Ti-alloyed polar Pca2₁ ZrO2 with Ti on 6.25% of cation sites ((001) growth plane, +1% biaxial strain, disorder represented by a single quasi-random Zr30Ti2O64 supercell) was studied in LDA (remark: not checked against measurements), where its lattice parameter a equals 5.253 Å, its b-axis length equals 5.045 Å and its c-axis length equals 4.983 Å.